First-principles data

Within r2SCAN+rVV10, a surface O atom (bonded to 3 Al, and to Al of the adsorbate; 0.2 Å below the adsorbate-free surface's top heavy atom; one of 3 alike) beside reacted AlMe2(OiPr) (split into C4H10AlO (on Al and O) and CH3 (on Al)) on bare α-Al2O3(0001) (coverage 0.73 per nm²) (remark: other products may be lower) is found to have a shortest bond length O-Al of 1.79 Å, a longest bond length O-Al of 1.97 Å and a bond length O-Al (to the adsorbate) of 1.92 Å.
A Zn atom (bonded to 3 O; to 4 O without the defect; 3.77 Å from the defect) at an O vacancy holding one H (charge -1; as H on metal; the missing O was bonded to 1 In, 1 Ga and 1 Zn; nearest metals Zn at 1.8 Å, In at 1.8 Å, In at 2.8 Å, In at 2.9 Å and Ga at 3.1 Å) in amorphous multicomponent oxide with In, Ga and Zn cations in a mole ratio of 4:2:3 was studied in r²SCAN (remark: not checked against measurements; a learned potential made the glass; metals trap two of the electrons, and in HSE06 such forms are almost never as stable as charge +1; without the cell's charged background, about 0.2 eV higher per unit of positive charge; with the core hole its sign may differ), where its initial-state Zn 1s binding-energy shift (relative to its element's mean in the defect-free film) equals 0.71 eV and its initial-state Zn 1s binding-energy shift (relative to the same atom without the defect) equals 0.36 eV.
Within DD-r2SCAN, Sb on Si's site next to a vacancy of Ge in zinc-blende SiGe (F-43m) (an ordered alloy, net spin 0 μB at charge -1 and 1 μB at charge -2) (remark: it has rearranged away from the named sites; the same atoms are lower as another defect) is found to have a transition level above valence band (-1/-2) of 0.58 eV and a transition level below conduction band (-1/-2) of 0.52 eV.
Within r2SCAN on r2SCAN+rVV10 geometries, a proton bound to O at the head-to-tail 90° domain wall on (011) in polar orthorhombic (Pca21) HfO2 (a twin that exchanges b and c, by the operation (a,c,b), charge +1, defect at (0.25, 0.75, 0.25) of the non-polar parent's cell, O site 3-fold in one domain and 4-fold in the other, one defect per 74 Å² of wall, wall moving with oxygen staying in its cation tetrahedron) (remark: not checked against measurements) is found to have a barrier for the same area of wall without the defect of 0.064 eV.
Within rev-vdW-DF2, the reaction SiCl3* → SiCl2* + Cl* on Co(0001) (remark: not checked against measurements) is found to have a reaction energy (each species adsorbed separately) of -0.60 eV.
Within transition-state theory on r2SCAN+rVV10, the reaction MoOCl4 → MoOCl3* + Cl* on bare Pt(111) surface (in-plane cell area 1.07 nm², pressure of the gas 10 Pa) (remark: this method missed its lab check on sticking probabilities; an upper limit; its electronic state is in doubt; no saddle was found) is found to have a log10 of the net rate per site in s⁻¹, ignoring competing reactions (150 °C) of 4.2, a log10 of the net rate per site in s⁻¹, ignoring competing reactions (250 °C) of 4.2, a log10 of the net rate per site in s⁻¹, ignoring competing reactions (350 °C) of 4.1 and a log10 of the net rate per site in s⁻¹, ignoring competing reactions (450 °C) of 4.1.
the gas-phase silylation reaction GeCl4 + SiHCl3 → GeCl3SiCl3 + HCl was studied in CCSD(T)//ωB97X-D3(BJ) (remark: not checked against measurements; its basis overbinds saddles with such heavy atoms, so the barrier is probably too low), where its activation enthalpy at 298 K (from separated reactants, singlet path) equals 275.8 kJ/mol.
Within HSE06 + Boltzmann transport with a constant mean free path, 1T-RhTe2 (No. 164) (cell and coordinates from the r²SCAN meta-GGA) (remark: not checked against measurements; without dispersion, so weakly bound layers or chains may lie too far apart) is found to have a transverse orbital magnetoresistance Δρ/ρ (averaged over three axes, with field times mean free path at 100 T nm) of 0.58 %, a transverse orbital magnetoresistance Δρ/ρ (averaged over three axes, with field times mean free path at 1000 T nm) of 21 %, a longitudinal orbital magnetoresistance Δρ/ρ (averaged over three axes, with field times mean free path at 100 T nm) of 0.43 % and a longitudinal orbital magnetoresistance Δρ/ρ (averaged over three axes, with field times mean free path at 1000 T nm) of 20 %.
Within r²SCAN, an O atom (of a hydroxyl; neighbours In at 2.18 Å (which has 6 O), In at 2.19 Å (6 O), In at 2.27 Å (5 O); H at 0.984 Å; 0.98 Å from the defect) at interstitial H (charge +1; as a hydroxyl; nearest metals In at 2.3 Å, In at 2.5 Å, In at 2.6 Å, Ga at 2.6 Å and In at 3.2 Å) in amorphous multicomponent oxide with In, Ga and Zn cations in a mole ratio of 5:1:3 (remark: not checked against measurements; a learned potential made the glass; without the cell's charged background, about 0.2 eV higher per unit of positive charge; with the core hole its sign may differ) is found to have an initial-state O 1s binding-energy shift (relative to its element's mean in the defect-free film) of 1.37 eV and an initial-state O 1s binding-energy shift (relative to the same atom without the defect) of 1.79 eV.
Within r²SCAN, Ba replacing Zr in monoclinic ZrO2 (No. 14) (charge -2, atom: Zr with 7 O at 1.94 to 2.28 Å, 4.0 Å from the defect) (remark: HSE06 may give another structure) is found to have a Bader charge of Zr (ground state) of 2.62 e and a change in the Bader charge of Zr (from the perfect crystal) of -0.04 e.
an isolated neutral F–Tc atom pair (lowest-lying state found, rV(r)/(Z_1Z_2) in atomic units) was studied in scalar-relativistic r2SCAN (remark: not checked against measurements; r2SCAN's free Tc atom has a configuration that isn't the lowest in CCSD(T)), where its screening function (0.8 Å apart) equals 0.0188, its screening function (0.9 Å apart) equals 0.0123, its screening function (1 Å apart) equals 0.00805, its screening function (1.1 Å apart) equals 0.00515, its screening function (1.2 Å apart) equals 0.00313 and its screening function (1.3 Å apart) equals 0.00161.
Within PBEsol on r2SCAN+rVV10 geometries, the 6-cation-layer free-standing (110) slab of α-PbO2-structured TiO2 (Pbcn) (indices in the a, b, c = 4.5, 5.5, 4.9 Å setting, adsorbate-free) (remark: not checked against measurements) is found to have a surface energy (mean of both faces) of 1.04 J/m² and a magnitude of the difference between its faces' vacuum levels of 0.00 eV.
Within scalar-relativistic LDA, an isolated neutral H–Sb atom pair (energies in the center-of-mass system, collision at zero impact parameter, lowest state found) (remark: not checked against measurements) is found to have a distance of closest approach (at 1000 eV) of 0.2039 Å and a distance of closest approach (at 3000 eV) of 0.109 Å.
Zn-O bond cleavage in Zn(OH)(H2O)2-OSn(OH)3 (a cluster model for In, Ga, Zn or Sn oxides such as IGZO or ITO) by aqueous H3PO4 (3 additional explicit water molecules, 1 M etchant, pathway in which the metal first binds the incoming group) was studied in r2SCAN-D4/SMD//B3LYP-D4 (remark: this method missed its lab check; the metal has fewer neighbors than in many solids, so may react far more easily than its film; the metal may hold too few waters; ωB97M-V's barriers on metals are below measured ones; forms with a further bridge, which can be much lower, were left out), where its Gibbs energy barrier at 25 °C (largest rise from the reactants or any minimum reached first) equals 12.8 kJ/mol and its log10 of the Eyring rate per bond in s⁻¹ (25 °C, 1 mol/L of etchant) equals 10.5.
The reaction [C11H19O2]* + RuO4 → [C11H19O2]O2RuO2* at a full inhibitor layer of 2,2,6,6-tetramethyl-3,5-heptanedione (enol) (bound by Hthd + NH2* → C11H19O2* + NH3; 1.7 per nm²) on a-Si3N4 with 4.3 NH2/nm² and 4.3 NH/nm² (in-plane cell area 1.16 nm², pressure of the gas 10 Pa) was studied in transition-state theory on optB88-vdW//r2SCAN+rVV10 (remark: not checked against measurements; its edge-sharing tetrahedra may be unusually reactive; its electronic state is in doubt; one patch of a glass that a learned potential made; the slab has a lower form; with estimated vibrations), where its Arrhenius activation energy of the reaction from the adsorbed state (250 °C) equals 1.09 eV, its log10 of the rate constant of the reaction from the adsorbed state in s⁻¹ (250 °C) equals 0.6 and its log10 of the forward rate per site in s⁻¹, ignoring the reverse reaction (250 °C) equals -5.2.
Within r2SCAN-D4//ωB97X-D3(BJ), the WCl2 + H channel of gas-phase WHCl2 dissociation (remark: not checked against measurements; a ground state's spin is unsure) is found to have a bond dissociation energy at 0 K of 2.95 eV.
an isolated neutral Te–Ba atom pair (lowest potential curve found, separated-atom asymptote set to zero) was studied in scalar-relativistic ωB97M-V (remark: not checked against measurements), where its interaction energy (2.4 Å apart) equals -1.112 eV and its interaction energy (2.6 Å apart) equals -2.619 eV.
Within r2SCAN on r2SCAN+rVV10 geometries, an N atom (bonded to 2 C and Si, and to Si of the surface) of intact adsorbed SiMe3(NMe2) on clean (010)-oriented NiSi surface (Pnma convention, b shorter than a and c) (areal coverage of 0.89 per square nanometer) (remark: the thin slab distorts; the surface is metastable, as it has a lower form) is found to have a Bader charge of N (ground state) of -1.58 e, a Bader charge of N (with the core hole, counting its charge) of -1.37 e and an adsorbate's gain of Bader electrons with the core hole (which overstates the charge transfer) of 0.36.
Within ωB97M-V//PBE0-D3(BJ), gaseous InI2 is found to have a ground-state spin multiplicity of 2.
Within HSE, O vacancy in the vicinity of the a-SiO2/a-Al2O3 interface (interface 1, depth 5.2 Å into a-Al2O3, 4 aluminum neighbors) (remark: one site in one model) is found to have a net spin moment (charge state -2) of 0.00 μB and a shortest distance across the vacancy, Al-Al (charge state -2) of 2.82 Å.
wurtzite AlN alloyed with Mg and Hf at 16.7% and 16.7% of the cation sites, respectively (zero stress, single Al32Mg8Hf8N48 SQS, lowest-energy unconstrained switching path found, 48 f.u. reversed) was studied in r2SCAN+rVV10, where its volume per cation site (at the transition state) equals 23.02 Å³, its c/a ratio (at the transition state) equals 1.539 and its calculated band gap (at the transition state) equals 2.51 eV.
Within RPBE//rev-vdW-DF2, SiH2 adsorbed on Ru/Si-terminated CsCl-type RuSi(110) (remark: the same calculation in rev-vdW-DF2 missed its lab check) is found to have a formation energy (against SiH4(g) and H2(g)) of -0.39 eV.
Oxygen atoms inserted at random interstitial positions in NiSi2 (No. 225) (concentration of 2.9 per 100 host sites) was studied in GGA-PBEsol, where its typical distance from O to the nearest O equals 4.38 Å, its typical distance from O to the nearest Ni equals 1.90 Å, its typical distance from O to the nearest Si equals 1.69 Å, its typical distance from Ni to the nearest Ni equals 3.72 Å, its typical distance from Ni to the nearest Si equals 2.30 Å and its typical distance from Si to the nearest Si equals 2.62 Å.
the elementary step cyclo[CCH(O)CH2CH2CHCHCH2CH2]* → cyclo[CCH(O)CH2CH2CCHCH2CH2]* + H* on the Ir(111) surface was studied in rev-vdW-DF2 (remark: this method missed its lab check), where its activation barrier from the adsorbed reactant equals 0.04 eV.